Computed values

[DFT (r2SCAN)] ScHfTaO₆ (P4₂nm, no. 102): mean Bader atomic volume of scandium = 8.4 Å^3, mean Bader atomic volume of hafnium = 10.0 Å^3, mean Bader atomic volume of tantalum = 9.0 Å^3, mean Bader atomic volume of oxygen = 13.6 Å^3
[DFT (r2SCAN)] MgZr5Zn6 (Immm): mean Bader atomic volume of magnesium = 6.1 Å^3, mean Bader atomic volume of zirconium = 17.0 Å^3, mean Bader atomic volume of zinc = 21.1 Å^3
[DFT (r2SCAN)] sibirskite (CaBO₂(OH)): mean Bader atomic volume of calcium = 12.0 Å^3, mean Bader atomic volume of hydrogen = 1.3 Å^3, mean Bader atomic volume of boron = 1.6 Å^3, mean Bader atomic volume of oxygen = 16.2 Å^3
[DFT (r2SCAN)] Ni₇AlGe₂ (I4/mmm, no. 139): mean Bader atomic volume of nickel = 12.8 Å^3, mean Bader atomic volume of aluminum = 5.4 Å^3, mean Bader atomic volume of germanium = 13.6 Å^3
[r²SCAN+rVV10] RbKEu2Bi2 (P4mm): mean Bader atomic volume of rubidium = 35.3 Å^3, mean Bader atomic volume of potassium = 28.6 Å^3, mean Bader atomic volume of europium = 26.9 Å^3, mean Bader atomic volume of bismuth = 71.9 Å^3
[DFT (r2SCAN)] Cs₂CdSnO₄ (I4̄, no. 82): mean Bader atomic volume of cesium = 33.1 Å^3, mean Bader atomic volume of cadmium = 18.1 Å^3, mean Bader atomic volume of tin = 14.0 Å^3, mean Bader atomic volume of oxygen = 17.8 Å^3
[r²SCAN+rVV10] FrCu₂ICl₂ (P2₁/m, no. 11): mean Bader atomic volume of francium = 41.1 Å^3, mean Bader atomic volume of copper = 13.6 Å^3, mean Bader atomic volume of iodine = 40.7 Å^3, mean Bader atomic volume of chlorine = 30.1 Å^3
[r²SCAN+U] Pu2O3 (P-3m1): mean Bader atomic volume of plutonium = 18.1 Å^3, mean Bader atomic volume of oxygen = 13.1 Å^3